Computed values

At the DFT-PBE level, a sheet of In4ICl3 (remark: doubtful: the cell and its end members may not have kept one structure) shows a mixing energy relative to isostructural InI and InCl sheets of 28.44 meV/atom.